tetragonal SnO, -3% [110] uniaxial strain, lateral dimensions fixed; optB88-vdW; calculated band gap Eg 0.23 eV [measured: unstrained SnO (P4/nmm): band gap 0.7 eV]